{"formula": "a 3-atom Sb cluster on α-cristobalite SiO2(101) with 2.4 OSiMe3 and 2.4 OH per nm²", "case": "lowest form found, unreacted with the surface", "xc": "DFT-PBEsol", "remark": "the same calculation in r2SCAN+rVV10 missed its lab check; the flat form isn't level", "average binding energy per atom of the supported cluster, free-atom reference (positive = bound) [eV]": 2.08}
{"formula": "the gas-phase protolysis Ru(CH3O)F4 + CH3OH → Ru(CH3O)2F3 + HF", "xc": "ωB97X-D3(BJ)", "d(H–F) of the new bond in the second product [Å]": 0.93, "Mayer bond order (MBO) of the newly formed H–F bond in the second product": 0.97}
{"formula": "wurtzite gallium mononitride", "case": "As–As defect pair (AsN–AsN), μ_tot(q = +1) = 1 μB, μ_tot(q = 0) = 0 μB", "xc": "DD-r²SCAN", "remark": "such values missed their lab check", "Franck–Condon relaxation energy in charge state +1 after a vertical transition from charge state 0 [eV]": 0.54, "S (q = +1, from the q = 0 geometry)": 20, "effective phonon energy at charge +1, +1/0 configuration coordinate [meV]": 21, "Franck–Condon relaxation energy in charge state 0 after a vertical transition from charge state +1 [eV]": 0.65, "S (q = 0, from the q = +1 geometry)": 23, "effective phonon energy at charge 0, +1/0 configuration coordinate [meV]": 24}
{"formula": "Ga on Si's site near the interface of SiO2 on Si(001) (model 3)", "case": "1.6 Å into the amorphous SiO2 from interface 2, at a site bonded to 4 O", "xc": "DFT-HSE06", "remark": "one site in one model", "total spin magnetization in charge state -1 [μ_B]": 0.00, "d_min of the Ga atom (bond to O, q = -1) [Å]": 1.796, "IAO atomic charge of Ga for the defect in charge state -1 [e]": 1.21}
{"formula": "Al3Hf", "sg": "I4/mmm", "case": "free-standing 0.63 nm diameter [001] nanowire, D022 structure, 16 atoms per repeat, as Al12Hf4", "xc": "PBEsol on rescaled r²SCAN geometries", "remark": "partly reconstructed from the ideal cut", "highest atom-resolved magnetic moment [μ_B]": 0.24, "minimum atomic magnetic moment m_min (negative when opposite to the largest moment) [μ_B]": 0.00, "net total of the atom-resolved magnetic moments (16-atom cell) [μ_B]": 0.86}
{"formula": "diamond cubic elemental silicon", "case": "Pt–Na defect pair (Pt_Si–Na_i), charge 0, spin 1/2, about C1 symmetry, nucleus: Si with 1 Pt at 2.33 Å and 3 Si at 2.33 to 2.38 Å, 2.33 Å from the atom with the most spin", "xc": "r²SCAN on HSE06 geometries", "remark": "the ground state is unsure", "Voronoi atomic spin population ρ [electrons]": 0.142}
{"formula": "monoclinic diarsenic triselenide", "sg": "P21/c", "case": "interstitial Mn (Mn_i)", "xc": "DFT-HSE06", "d_min(Mn–Se), q = +2 [Å]": 2.65, "d_min(Mn–Se), q = 0 [Å]": 2.40, "d_min(Mn–Se), q = -1 [Å]": 2.45, "d_min(Mn–Se), q = -2 [Å]": 2.46, "d_min(Mn–Se), q = -3 [Å]": 2.48}
{"formula": "*RhF6 → *RhF5 + *F on CH3*-precovered Rh(111), 6.0 CH3* nm⁻²", "case": "A = 1.01 nm²", "xc": "rev-vdW-DF2", "remark": "this method missed its lab check on clean surfaces' barriers; the search may have missed a lower arrangement of the layer", "activation energy (Ea) relative to the adsorbed reactant state [eV]": 0.59, "transition-state energy relative to that on the clean surface, both referenced to the gas phase [eV]": -0.54}
{"formula": "gas-phase ligand exchange Rh(EtCp)(cod) + Al(CH3)3 → Rh(CH3)(cod) + Al(EtCp)(CH3)2", "case": "cod: 1,5-cyclooctadiene", "xc": "r²SCAN-D4//ωB97X-D3(BJ)", "remark": "not checked against measurements", "298 K enthalpy of the transition structure for elementary step 1 of 2 on the singlet PES relative to infinitely separated reactants [kJ/mol]": 65.0}
{"formula": "anatase (titanium(IV) oxide)", "case": "Cr substitutional on Ti (CrTi), charge -1, spin 3/2, about D2d symmetry, nucleus: Ti with 6 O at 1.90 to 2.01 Å, 3.01 Å from the atom with the most spin, mean of 4 alike", "xc": "DD-PBE0 on HSE06 geometries", "Voronoi atomic spin population ρ [electrons]": 0.010}
{"formula": "isolated Ir atom on a WSe2 monolayer under 3% in-plane biaxial tensile strain", "xc": "rev-vdW-DF2", "remark": "the same calculation in r2SCAN+rVV10 missed its lab check on metal adatoms", "adsorption energy relative to the free atom (negative = bound) [eV]": -3.044}
{"formula": "bare ZnO(10-10) in the wurtzite structure", "case": "ordered monolayer of the thiol C12H23F3S (R-SH → RS* + H*, R = 12,12,12-trifluorododecyl, H* on a surface anion), coverage 3.98 molecules nm⁻², 2 per surface cell", "xc": "rev-vdW-DF2", "remark": "this kind of calculation missed its lab check", "monolayer thickness (top atom of the uncoated surface to top atom of the molecules, excluding H) [Å]": 13.8}